Calculated properties

With ωB97M-V//ωB97X-D3(BJ), we obtain for the protolytic elimination of HCl from RhCl3 + HCOOH to form Rh(HCOO)Cl2 in the gas phase (remark: this method missed its lab check on activation energies; the saddle lies below the separated products; a ground state's spin is unsure) an enthalpic barrier at 298 K from infinitely separated reactants along the singlet reaction path of -24.7 kJ mol⁻¹.
Calculations on the gas-phase reaction WF6 + cyclo[OSiH2OSiH2OSiH2] → W(OSiH2OSiH2OSiH2F)F5 (second reactant: a molecular model of a siloxane ring of three Si; surface modeled: silica) with PW6B95-D3(BJ)//ωB97X-D3(BJ) (remark: not checked against measurements; part of the path wasn't followed, so the barrier may be higher) yield an enthalpic barrier at 298 K from infinitely separated reactants along the singlet reaction path of 63.6 kJ mol⁻¹.
With ωB97M-V//PBE0-D3(BJ), we obtain for the gas-phase reaction InH2(hmds) → InH + SiMe3(NHSiMe3) (hmds: bis(trimethylsilyl)amido) (remark: not checked against measurements) an enthalpy of activation at 298 K (one step) of 198.1 kJ mol⁻¹, a Δ‡G (one step, 298 K, 1 bar) of 197 kJ mol⁻¹, a Δ‡G (one step, 500 K, 1 bar) of 198 kJ mol⁻¹ and a Δ‡G (one step, 700 K, 1 bar) of 199 kJ mol⁻¹.
With ωB97M-V//ωB97X-D3(BJ), we obtain for the gas-phase oxidative addition of CH$_3$OH to Co(CO)$_2$(NO) to form CoH(CH$_3$O)(CO)$_2$(NO) (remark: this method missed its lab check on activation energies; spin-contaminated) an enthalpic barrier at 298 K from infinitely separated reactants along the singlet reaction path of 135.1 kJ mol⁻¹.
With PW6B95-D3(BJ)//ωB97X-D3(BJ), we obtain for the reaction of MoI$_4$ with SiH$_4$ to form Mo(SiH$_3$)I$_3$ and HI in the gas phase (remark: not checked against measurements) an activation enthalpy at 298 K relative to the separated reactants on the triplet surface of 122.0 kJ mol⁻¹.
Calculations on the gas-phase reaction Al(OEt)3 → Al(OH)(OEt)2 + C2H4 with r2SCAN-D4//PBE0-D3(BJ) (remark: not checked against measurements) yield an enthalpy of activation at 298 K (one step) of 247.6 kJ mol⁻¹.
Calculations on the gas-phase reaction Si(CH3)3(OCH3) + Si(OH)(OSiH3)3 → Si(CH3)3(OSi(OSiH3)3) + CH3OH (second reactant: a molecular model of a lone silanol; surface modeled: silica) with r2SCAN-D4//ωB97X-D3(BJ) (remark: not checked against measurements) yield an enthalpic barrier at 298 K from infinitely separated reactants along the singlet reaction path of 84.9 kJ mol⁻¹.
Calculations on the gas-phase reaction HfCp(NMe2)3 + H2O → HfCp(NMe2)2(OH) + HNMe2 with PBE0-D3(BJ) (remark: not checked against measurements; the reactants first form a complex; the barrier from the reactants' complex may be much higher) yield an apparent enthalpy barrier of the single step at 298 K, relative to infinitely separated reactants of -11.3 kJ mol⁻¹ and a single-step activation entropy from isolated reactants at T = 298 K, p = 1 bar of -175 J/(mol K).
Calculations on the gas-phase ligand exchange Si(OCH3)4 + SiH2Cl2 → SiCl(OCH3)3 + SiH2ClOCH3 with PW6B95-D3(BJ)//ωB97X-D3(BJ) (remark: not checked against measurements; part of the path wasn't followed, so the barrier may be higher) yield an enthalpic barrier at 298 K from infinitely separated reactants along the singlet reaction path of 77.6 kJ mol⁻¹.
Calculations on the gas-phase reaction ZnH2 + H2S → ZnH(SH) + H2 with r2SCAN-D4//PBE0-D3(BJ) (remark: not checked against measurements; the barrier from the reactants' complex may be much higher) yield an apparent enthalpy barrier of the single step at 298 K, relative to infinitely separated reactants of 37.9 kJ mol⁻¹.
Calculations on the gas-phase silylation Mo(CH2CHCH2)Cp(CO)2 + Si2H6 → Mo(SiH3)Cp(CO)2 + SiH3CH2CHCH2 with r2SCAN-D4//ωB97X-D3(BJ) (remark: not checked against measurements) yield an enthalpic barrier at 298 K from infinitely separated reactants along the singlet reaction path of 185.1 kJ mol⁻¹.
Calculations on the gas-phase reaction CH3N(CH3)CHO → HN(CH3)2 + CO with ωB97M(2)//PBE0-D3(BJ) (remark: the same calculation in ωB97M-V missed its lab check on main-group barriers) yield an activation enthalpy at 298 K (one step) of 336.8 kJ mol⁻¹.
Calculations on the gas-phase formation of SiHI$_2$N(CH$_3$)$_2$ and SiH$_4$ from SiH$_2$I$_2$ and SiH$_3$N(CH$_3$)$_2$ via ligand exchange with PW6B95-D3(BJ)//ωB97X-D3(BJ) (remark: not checked against measurements; part of the path wasn't followed, so the barrier may be higher) yield an enthalpic barrier at 298 K from infinitely separated reactants along the singlet reaction path of 62.5 kJ mol⁻¹.
With PBE0-D3(BJ)//ωB97X-D3(BJ), we obtain for the gas-phase reaction BCl$_3$ + CH$_3$CH(CH$_3$)OH → BCl$_2$OCH(CH$_3$)$_2$ + HCl (remark: the same calculation in ωB97M-V missed its lab check on activation energies) an enthalpic barrier at 298 K from infinitely separated reactants along the singlet reaction path of 7.5 kJ mol⁻¹.
With ωB97M-V, we obtain for the gas-phase reaction SiH3Cl → SiH2 + HCl (remark: not checked against measurements; the saddle lies below the separated products) an enthalpy of activation at 298 K (one step) of 302.8 kJ mol⁻¹, a Δ‡G (one step, 298 K, 1 bar) of 298 kJ mol⁻¹, a Δ‡G (one step, 500 K, 1 bar) of 294 kJ mol⁻¹, a Δ‡G (one step, 700 K, 1 bar) of 291 kJ mol⁻¹ and an entropy of activation at 298 K and 1 bar (one step) of 17 J/(mol K).
With r2SCAN-D4//PBE0-D3(BJ), we obtain for the gas-phase reaction GaMe2Cl + HF → GaMeFCl + CH4 (remark: not checked against measurements; the barrier from the reactants' complex may be much higher) an apparent enthalpy barrier of the single step at 298 K, relative to infinitely separated reactants of 16.3 kJ mol⁻¹.